DFT results

According to GGA-PBEsol, ordered CsAg2Br0.5Cl2.5 in Amm2 (remark: doubtful) has a hole eff. mass (directional harmonic avg.) of 1.581 m0.
At the r²SCAN level, ordered Ba2Sn0.5Ge0.5P2 in P2_1 (remark: doubtful) shows a hole eff. mass (directional harmonic avg.) of 0.717 m0.
According to r2SCAN+D3(BJ), In2S2Se in R-3m has a hole eff. mass (directional harmonic avg.) of 0.725 m0.
At the r²SCAN level, Ba2SeH2 in P-3m1 shows a hole eff. mass (directional harmonic avg.) of 0.709 m0.
According to GGA-PBEsol, Cs3AgAuI in C2/c (remark: doubtful) has a hole eff. mass (directional harmonic avg.) of 1.026 m0.
At the r2SCAN+D3(BJ)-ATM level, NaBi2NbO6 in P2_1/c (remark: doubtful) shows a hole eff. mass (directional harmonic avg.) of 0.830 m0.
According to HISS, Na10AsPO8Te2 in P-4m2 (remark: doubtful) has a hole eff. mass (directional harmonic avg.) of 1.718 m0.
According to GGA-PBEsol, Cd3Zn2S3Te2 in Cm (remark: doubtful) has a hole eff. mass (directional harmonic avg.) of 0.208 m0.
At the r²SCAN level, silver lanthanum double molybdate in I-4 shows a hole eff. mass (directional harmonic avg.) of 5.478 m0.
According to DFT-LDA, boron monoselenide in Fmm2 has a hole eff. mass (directional harmonic avg.) of 0.704 m0.
At the HSE level, ordered Na0.25Li0.75HSe in P2 shows a hole eff. mass (directional harmonic avg.) of 0.944 m0, a modulus of rigidity (Hill average) of 5.72 GPa, a Young's modulus E in the Hill approximation of 15.34 GPa, a frequency of the highest optical mode at Γ in the computed cell of 2404 cm-1, a ν_H of 0.340 and a longitudinal sound velocity v_l (polycrystalline) of 3.064 km s⁻¹.
According to DFT-LDA, CsLiCdTe2 in I-4m2 has a hole eff. mass (directional harmonic avg.) of 0.360 m0.